DFT results

[optB88-vdW on rev-vdW-DF2 geometries] clean Cu(111), ordered monolayer of the sulfonic acid C4H10O3S (R-SO3H → RSO3* + ½ H2, R = butyl), 2-molecule cell, 5.21 molecules/nm² (remark: this kind of calculation missed its lab check; such changes were mostly too negative; noisy by about 0.05 eV): work function difference (coated minus uncoated) = -0.47 eV
[r2SCAN+rVV10 on rev-vdW-DF2 geometries] clean W(110), ordered monolayer of the alcohol C8H18O (R-OH → RO* + ½ H2, R = octyl), 1-molecule cell, 4.72 molecules/nm² (remark: this kind of calculation missed its lab check; such changes were mostly too negative): work function difference (coated minus uncoated) = -2.47 eV
[rev-vdW-DF2] 4H-SiC(0001), with one OH on each top Si atom, ordered monolayer of the silanetriol C18H40O3Si (O-H* + R-Si(OH)3 → O-Si(OH)2R* + H2O, R = octadecyl), 2-molecule cell, 3.49 molecules/nm² (remark: this kind of calculation missed its lab check; on the hexagonally stacked one of this polytype's two terraces; such changes were mostly too negative; the silanes aren't cross-linked; a proton has passed between the heads, so the equation gives their average form): ΔΦ (vacuum level shift, no band bending) = 0.59 eV
[optB88-vdW on rev-vdW-DF2 geometries] Si(111) with a full monolayer of atomic H in atop positions, ordered monolayer of the alkene C8H8 (Si-H* + R-CH=CH2 → Si-CH2CH2R*, R = phenyl), 2-molecule cell, 5.21 molecules/nm² (remark: this kind of calculation missed its lab check; such changes were mostly too negative): ΔΦ (vacuum level shift, no band bending) = -0.72 eV
[BEEF-vdW on rev-vdW-DF2 geometries] pristine Cu2O(111), ordered monolayer of the phosphonic acid C11H25O3P (R-PO(OH)2 → RPO3H* + H*, R = undecyl, H* on a surface anion), 1-molecule cell, 3.23 molecules/nm² (remark: this kind of calculation missed its lab check; such changes were mostly too negative; a non-stoichiometric surface may be more stable; includes a rearrangement of the surface): ΔΦ (vacuum level shift, no band bending) = -0.72 eV
[rev-vdW-DF2] clean Ir(111), ordered monolayer of the thiol C4H10S (R-SH → RS* + ½ H2, R = butyl), 1-molecule cell, 5.24 molecules/nm² (remark: this kind of calculation missed its lab check; such changes were mostly too negative): work function difference (coated minus uncoated) = -2.33 eV
[rev-vdW-DF2] clean (001) surface of monoclinic WO3, ordered monolayer of the thiol C12H23F3S (R-SH → RS* + H*, R = 12,12,12-trifluorododecyl, H* on a surface anion), 2-molecule cell, 3.69 molecules/nm² (remark: this kind of calculation missed its lab check; such changes were mostly too negative; protons moved, so the layer isn't quite the equation's product): ΔΦ (vacuum level shift, no band bending) = 0.13 eV
[optB88-vdW on rev-vdW-DF2 geometries] bare α-Al2O3(0001), ordered monolayer of the thiol C11H22S (R-SH → RS* + H*, R = undec-10-enyl, H* on a surface anion), 3.41 molecules per nm², 2 per cell (remark: this kind of calculation missed its lab check; such changes were mostly too negative): ΔΦ (vacuum level shift, no band bending) = 1.31 eV
[rev-vdW-DF2] bare Mo(110), ordered monolayer of the phosphonic acid C18H39O3P (R-PO(OH)2 → RPO3H* + ½ H2, R = octadecyl), 4.77 molecules per nm², 1 per cell (remark: this kind of calculation missed its lab check; such changes were mostly too negative): work function difference (coated minus uncoated) = -2.75 eV
[BEEF-vdW on rev-vdW-DF2 geometries] bare Co(0001), ordered monolayer of the sulfonic acid C4H10O3S (R-SO3H → RSO3* + ½ H2, R = butyl), 3.81 molecules per nm², 1 per cell (remark: this kind of calculation missed its lab check; such changes were mostly too negative): work function difference (coated minus uncoated) = -0.36 eV
[optB88-vdW on rev-vdW-DF2 geometries] bare monoclinic HfO2(001), ordered monolayer of the carboxylic acid C7H6O2 (R-COOH → RCOO* + H*, R = phenyl, H* on a surface anion), 3.79 molecules per nm², 2 per cell (remark: this kind of calculation missed its lab check; such changes were mostly too negative; includes a rearrangement of the surface): ΔΦ (vacuum level shift, no band bending) = -2.30 eV
[rev-vdW-DF2] bare anatase TiO2(101), ordered monolayer of the thiol C2H6S (R-SH → RS* + H*, R = ethyl, H* on a surface anion), 3.45 molecules per nm², 2 per cell (remark: this kind of calculation missed its lab check; such changes were mostly too negative; protons moved, so the layer isn't quite the equation's product): ΔΦ (vacuum level shift, no band bending) = -1.57 eV
[r2SCAN+rVV10 on rev-vdW-DF2 geometries] bare wurtzite ZnO(10-10), ordered monolayer of the phosphonic acid C8H19O3P (R-PO(OH)2 → RPO3H* + H*, R = octyl, H* on a surface anion), 2-molecule cell, 3.98 molecules/nm² (remark: this kind of calculation missed its lab check; such changes were mostly too negative; a proton has passed between the heads, so the equation gives their average form): ΔΦ (vacuum level shift, no band bending) = -0.18 eV
[r2SCAN+rVV10 on rev-vdW-DF2 geometries] clean Au(111), ordered monolayer of the thiol C11H25NS (R-SH → RS* + ½ H2, R = 11-aminoundecyl), 2-molecule cell, 3.92 molecules/nm² (remark: this kind of calculation missed its lab check; without the metal adatoms that real thiolates bind; such changes were mostly too negative; without the herringbone reconstruction): work function difference (coated minus uncoated) = -1.06 eV
[optB88-vdW on rev-vdW-DF2 geometries] clean Ru(0001), ordered monolayer of the phosphonic acid C12H24F3O3P (R-PO(OH)2 → RPO3H* + ½ H2, R = 12,12,12-trifluorododecyl), 1-molecule cell, 3.97 molecules/nm² (remark: this kind of calculation missed its lab check; such changes were mostly too negative; noisy by about 0.05 eV): work function difference (coated minus uncoated) = -1.46 eV
[optB88-vdW on rev-vdW-DF2 geometries] hydroxylated α-quartz SiO2(0001) (9.7 geminal silanols/nm²), ordered monolayer of the silanetriol C4H12O3Si (O-H* + R-Si(OH)3 → O-Si(OH)2R* + H2O, R = butyl), 2-molecule cell, 3.25 molecules/nm² (remark: this kind of calculation missed its lab check; such changes were mostly too negative; the silanes aren't cross-linked; includes a rearrangement of the surface): ΔΦ (vacuum level shift, no band bending) = -0.31 eV
[r2SCAN+rVV10 on rev-vdW-DF2 geometries] pristine TiN(100), ordered monolayer of the phosphonic acid C6H7O3P (R-PO(OH)2 → RPO3H* + ½ H2, R = phenyl), 1-molecule cell, 3.74 molecules/nm² (remark: this kind of calculation missed its lab check; such changes were mostly too negative): work function difference (coated minus uncoated) = 0.30 eV
[rev-vdW-DF2] bare rutile SnO2(110), ordered monolayer of the thiol C18H38S (R-SH → RS* + H*, R = octadecyl, H* on a surface anion), 2-molecule cell, 4.66 molecules/nm² (remark: this kind of calculation missed its lab check; sensitive to the slab's thickness; such changes were mostly too negative; the slab's gap closes, so charge may pass between its sides): ΔΦ (vacuum level shift, no band bending) = -2.40 eV